Simulation summary

* zinc-blende CdS (F4̄3m, No. 216), Cl_S defect: DD-RSH-CAM dNN(Cl–Cd) at q = +1 2.74 Å, off-center displacement of Cl (charge state +1) 0.01 Å